formula, symmetry, functional, volume [Å³ per atom]
Co₅Ni₇ZnSi₁₂, Pmm2, r2SCAN, 12.0
Ge₁₁Si₆, I4̄, HSE06, 21.8
Ba₅NiBi₃, P6₃/mcm, r2SCAN, 40.7
NaAgAl₂F₈, P2₁/c, HSE06, 12.2